## Cu2O (cuprous oxide) (Pn-3m, no. 224), Si at the O position (SiO), using elemental reference phases for the atomic chemical potentials
HSE06 results
remark: not checked against measurements
formation energy for EF in the middle of the band gap: 4.56 eV
equilibrium charge state for a mid-gap Fermi level: -1 e
formation energy (charge +1, Fermi level at VBM): 4.04 eV
formation energy (charge 0, Fermi level at VBM): 4.65 eV
formation energy (charge -1, Fermi level at VBM): 5.58 eV
formation energy (charge -2, Fermi level at VBM): 7.14 eV

## amorphous oxide with a metal composition of In:Ga:Zn = 3:2:1, H atom (neighbours Ga at 1.57 Å (which has 3 O), Zn at 1.93 Å (4 O); nearest O at 2.43 and 2.63 Å) at an O vacancy holding one H (charge 0; as H on metal; the missing O was bonded to 1 Ga and 3 Zn; nearest metals Zn at 1.7 Å, Ga at 1.8 Å, Zn at 2.0 Å, In at 3.2 Å and Ga at 3.5 Å)
HSE06 on r2SCAN geometries results
remark: not checked against measurements; a learned potential made the glass; this form is never the stable one in HSE06
¹H isotropic hyperfine coupling constant: 3.7 MHz
principal value of A(¹H) with the smallest magnitude: 2.5 MHz
principal value of A(¹H) with the second-largest magnitude: 2.8 MHz
largest-magnitude eigenvalue of the ¹H hyperfine matrix: 5.8 MHz

## gaseous B(AsH3), name: (arsine)boron
binary-encounter-Bethe (BEB) theory on Hartree-Fock orbitals with an ωB97M-V threshold results
remark: not checked against measurements
⟨σ_ion v⟩ for Maxwellian electrons at kT_e = 2 eV: 1e-15 m³/s
⟨σ_ion v⟩ for Maxwellian electrons at kT_e = 3 eV: 4.9e-15 m³/s
⟨σ_ion v⟩ for Maxwellian electrons at kT_e = 5 eV: 2.1e-14 m³/s
⟨σ_ion v⟩ for Maxwellian electrons at kT_e = 10 eV: 7.7e-14 m³/s

## amorphous oxide with a metal composition of In:Ga:Zn = 1:3:6, Zn atom (neighbours O at 1.85, 1.88 and 1.91 Å; nearest metal Zn at 3.04 Å; 2.62 Å from the defect) at an O vacancy (charge +2; the missing O was bonded to 1 Ga and 3 Zn; nearest metals Ga at 2.1 Å, Zn at 2.4 Å, Zn at 2.4 Å, Zn at 2.6 Å and Zn at 2.9 Å)
LAK ΔSCF on r2SCAN geometries results
remark: not checked against measurements; a learned potential made the glass; includes a lasting rearrangement of the glass; without the cell's charged background, about 0.2 eV higher per unit of positive charge
Zn 2p BE shift vs. mean Zn BE of the defect-free film: 0.42 eV

## Ti atom dissolved interstitially in amorphous Ta36Si14N50, largest interstitial voids as initial sites, relaxed, arithmetic mean over sites
r²SCAN results
remark: a learned potential made the glass
q_Bader(Ti) at the energy minimum: 1.72 e
volume enclosed by the zero-flux surfaces around Ti at its equilibrium site: 9.2 Å³
local magnetic moment of Ti in the relaxed position: 0.0 μB
separation of the titanium atom from its closest neighbor in the relaxed state: 1.99 Å

## gas-phase dissociation Ni(CO)(PMe3) → Ni(CO) + PMe3
ωB97M-V//ωB97X-D3(BJ) results
remark: not checked against measurements
bond dissociation energy at 0 K: 1.81 eV

## NH3-induced splitting of the Si–N bond in a water-solvated silicon nitride cluster (Si(NH2)3-N(SiH3)2), associative pathway, 3 additional explicit waters, etchant concentration 1 mol/L
r2SCAN-D4/SMD//B3LYP-D4 results
remark: this method missed its lab check
free energy of the pre-reaction complex with respect to the isolated reactants at 25 °C: 16.7 kJ mol⁻¹
ΔG_TS1 referenced to the separate reactants (Si–O bond making and H transfer, T = 25 °C): 83.6 kJ mol⁻¹
Gibbs free energy of the first intermediate (adduct) relative to the separated reactants at 25 °C: -1.2 kJ mol⁻¹
G(INT2, adduct) − G(separated reactants) at 25 °C: 58.9 kJ mol⁻¹
Gibbs free energy change from the isolated reactants to the third transition state (coupled Si-N cleavage and H transfer) at 25 °C: 105.0 kJ mol⁻¹
ΔGPC relative to isolated reactants (T = 25 °C): 13.6 kJ mol⁻¹

## reaction Ir(PF3)2* → Ir(PF3)* + PF3* on Si-terminated IrSi(011) (axes b < a < c)
harmonic transition-state theory on optB88-vdW//rev-vdW-DF2 results
remark: the same calculation in rev-vdW-DF2 missed its lab check on barriers
lg(k_fwd/s⁻¹) at 200 °C: 0.0
lg(k_fwd/s⁻¹) at 300 °C: 2.2
lg(k_fwd/s⁻¹) at 400 °C: 3.7
log10 of the reverse rate coefficient in s⁻¹ per surface site at 300 °C, for unit coverages of the reacting species: 6.5